First-principles data

Calculations on Ti₅CsTe₈ in C2/m with r²SCAN+rVV10 yield a states at the Fermi level per eV per atom of its element (Ti 3d) of 0.85, a states at the Fermi level per eV per atom of its element (Te 5s) of 0.005 and a states at the Fermi level per eV per atom of its element (Te 5p) of 0.10.
With DFT-r2SCAN, we obtain for Pb₂Cd₂CaSr in P3m1 a states at the Fermi level per eV per atom of its element (Sr 4d) of 0.11, a states at the Fermi level per eV per atom of its element (Ca 3d) of 0.077, a states at the Fermi level per eV per atom of its element (Cd 4d) of 0.003, a states at the Fermi level per eV per atom of its element (Pb 6s) of 0.009 and a states at the Fermi level per eV per atom of its element (Pb 6p) of 0.090.
With DFT-r2SCAN, we obtain for V₂CaB₆ in Immm a states at the Fermi level per eV per atom of its element (Ca 3d) of 0.23, a states at the Fermi level per eV per atom of its element (V 3d) of 0.93 and a states at the Fermi level per eV per atom of its element (B 2p) of 0.10.
With DFT-r2SCAN, we obtain for RhPd2Zn5 in I4/mmm a states at the Fermi level per eV per atom of its element (Rh 4d) of 0.38, a states at the Fermi level per eV per atom of its element (Pd 4d) of 0.11 and a states at the Fermi level per eV per atom of its element (Zn 3d) of 0.007.